Compound, System, Theory, Isotropic ¹³C hyperfine coupling a [MHz], Axial ¹³C hyperfine coupling b (A∥ = a + 2b) [MHz], Net spin on the atom (in its Voronoi cell) [electrons]
cubic diamond (carbon), "substitutional Ni (Ni_{C}), charge 0, spin 1, about C3v symmetry, nucleus: C with 4 C at 1.52 to 1.55 Å, 3.91 Å from the atom with the most spin, mean of 6 alike", DD-PBE0 on HSE06 geometries, 12.2, 1.76, 0.025